First-principles data

Calculations on an ordered alloy formed by replacing 1 out of every 16 Mo atoms with La in molybdenum in Im3̄m (charge-neutral Mo₁₅La cell with Pm-3m symmetry) with DFT-r2SCAN (remark: good to about 1 Å³) yield a volume difference from the pure host crystal per lanthanum atom of 8.3 Å3.